Calculated properties

At the r2SCAN+rVV10 with HSE06 band edges level, PtSeS on PtS2 (remark: this method failed a lab check: barrier for holes) shows a valence band lineup (PtS$_2$ measured from PtSeS) of -0.183 eV.
At the r2SCAN+rVV10 with HSE06 band edges level, a ZrNBr/phosphorene heterobilayer (remark: this method failed a lab check: barrier for holes) shows a valence band lineup (phosphorene measured from ZrNBr) of 1.61 eV.